First-principles data

- BaPtIrGe$_{2}$ (space group I$\bar{4}$m2): HSE06 hybrid DFT volume per atom 22 Å³/atom
- CaIn$_{2}$S$_{3}$O (space group Cm): HSE06 hybrid DFT volume per atom 21 Å³/atom